{"compound": "tetragonal Ga2NP", "space_group": "P-4m2, #115", "method": "PET-OMat-S (machine-learned potential)", "alloy formation enthalpy from the F-43m parent compounds GaN and GaP [meV per atom]": 219.9}